underdense amorphous InGaZnO4 of density 4.75 g/cm³, Zn atom (bonded to 4 O at 1.90 to 2.06 Å), quenched, defect-free, sample ID 4 | r2SCAN with semicore states (remark: such values missed their lab check; a learned potential made the glass) | quadrupole coupling C_Q of ⁶⁷Zn 36.5 MHz
amorphous In-Ga-Zn oxide (In:Ga:Zn = 3:1:2), Zn atom (bonded to 4 O at 1.89 to 2.11 Å), defect-free, quenched sample 4 | HSE06 on r2SCAN geometries (remark: such values missed their lab check; a learned potential made the glass) | quadrupole coupling C_Q of ⁶⁷Zn 29.5 MHz
a-InGaZnO (In:Ga:Zn = 1:1:4), Zn atom (bonded to 4 O; 2.59 Å from the defect) at interstitial H (charge -1; as a hydroxyl; nearest metals In at 2.4 Å, Zn at 2.5 Å, In at 2.6 Å, Zn at 2.6 Å and Ga at 3.5 Å) | HSE06 on r2SCAN geometries (remark: such values missed their lab check; a learned potential made the glass; it may ionize in a larger cell; metals trap two of the electrons, and in HSE06 such forms are almost never as stable as charge +1) | quadrupole coupling C_Q of ⁶⁷Zn -30.0 MHz
a-InGaZnO (In:Ga:Zn = 5:1:6), Zn atom (bonded to 4 O; 3.82 Å from the defect) at an O vacancy (charge +2; the missing O was bonded to 2 In and 2 Zn; nearest metals Zn at 2.3 Å, In at 2.4 Å, Zn at 2.5 Å, In at 2.6 Å and Zn at 3.0 Å) | DFT (r2SCAN) (remark: such values missed their lab check; a learned potential made the glass) | quadrupole coupling C_Q of ⁶⁷Zn 13.2 MHz | field-gradient asymmetry η 0.68
a-InGaZnO (In:Ga:Zn = 1:3:6), Zn atom (bonded to 5 O; 3.86 Å from the defect) at an O vacancy (charge +2; the missing O was bonded to 4 Zn; nearest metals Zn at 2.2 Å, Zn at 2.3 Å, Zn at 2.5 Å, Zn at 2.6 Å and Zn at 2.7 Å) | HSE06 on r2SCAN geometries (remark: such values missed their lab check; a learned potential made the glass) | quadrupole coupling C_Q of ⁶⁷Zn -21.0 MHz
amorphous oxide of Ga and Zn in the atomic ratio 1:1, Zn atom (bonded to 3 O; to 4 O without the defect; 2.30 Å from the defect) at an O vacancy (charge 0; the missing O was bonded to 2 Ga and 2 Zn; nearest metals Ga at 1.4 Å, Ga at 1.6 Å, Zn at 2.3 Å, Zn at 2.8 Å and Zn at 2.9 Å) | LAK on r2SCAN geometries (remark: such values missed their lab check; a learned potential made the glass) | quadrupole coupling C_Q of ⁶⁷Zn 45.4 MHz
amorphous oxide of In and Zn in the atomic ratio 1:3, Zn atom (bonded to 5 O; 3.95 Å from the defect) at an O vacancy (charge +2; the missing O was bonded to 1 In and 3 Zn; nearest metals Zn at 1.9 Å, In at 2.6 Å, Zn at 2.7 Å, Zn at 2.7 Å and Zn at 3.1 Å) | DFT (r2SCAN) (remark: such values missed their lab check; a learned potential made the glass; the sign means little, as η is near 1) | quadrupole coupling C_Q of ⁶⁷Zn 18.1 MHz | field-gradient asymmetry η 0.96
a-InGaZnO (In:Ga:Zn = 2:1:1), Zn atom (bonded to 4 O; 1.97 Å from the defect) at an O vacancy (charge 0; the missing O was bonded to 1 In, 1 Ga and 1 Zn; nearest metals Ga at 1.5 Å, In at 1.7 Å, Zn at 2.0 Å, Ga at 3.1 Å and Zn at 3.5 Å) | HSE06 on r2SCAN geometries (remark: such values missed their lab check; a learned potential made the glass) | quadrupole coupling C_Q of ⁶⁷Zn -21.5 MHz
amorphous oxide of In and Zn in the atomic ratio 1:1, Zn atom (bonded to 4 O; 3.97 Å from the defect) at interstitial H (charge -1; as H on metal; nearest metals In at 2.0 Å, In at 2.0 Å, Zn at 2.8 Å, In at 2.9 Å and In at 3.8 Å) | HSE06 on r2SCAN geometries (remark: such values missed their lab check; a learned potential made the glass; usually not the lowest form at this charge; the sign means little, as η is near 1) | quadrupole coupling C_Q of ⁶⁷Zn -21.8 MHz
a-InGaZnO (In:Ga:Zn = 1:1:2), Zn atom (bonded to 4 O; 3.10 Å from the defect) at interstitial H (charge -1; as a hydroxyl; nearest metals Ga at 2.5 Å, In at 2.7 Å, Ga at 2.8 Å, In at 3.0 Å and Zn at 3.1 Å) | LAK on r2SCAN geometries (remark: such values missed their lab check; a learned potential made the glass; the structure isn't a minimum in HSE06; metals trap two of the electrons, and in HSE06 such forms are almost never as stable as charge +1; includes a lasting rearrangement of the glass) | quadrupole coupling C_Q of ⁶⁷Zn 35.3 MHz
a-InGaZnO (In:Ga:Zn = 4:1:1), Zn atom (bonded to 5 O; 2.52 Å from the defect) at an O vacancy (charge 0; the missing O was bonded to 2 In, 1 Ga and 1 Zn; nearest metals Ga at 1.3 Å, In at 2.0 Å, In at 2.4 Å, Zn at 2.5 Å and In at 3.5 Å) | HSE06 on r2SCAN geometries (remark: such values missed their lab check; a learned potential made the glass) | quadrupole coupling C_Q of ⁶⁷Zn -33.0 MHz